Calculated properties

gas-phase dissociative electron attachment e⁻ + GaMe2(tBu) → GaMe2⁻ + tBu | ωB97M-V//ωB97X-D3(BJ) (remark: not checked against measurements) | thermochemical threshold at 0 K: 1.75 eV
Cl atom elimination from SbOCl3 upon gas-phase electron capture to leave the SbOCl2⁻ anion | B2GP-PLYP-D3(BJ)//ωB97X-D3(BJ) (remark: not checked against measurements) | thermochemical threshold at 0 K: -1.47 eV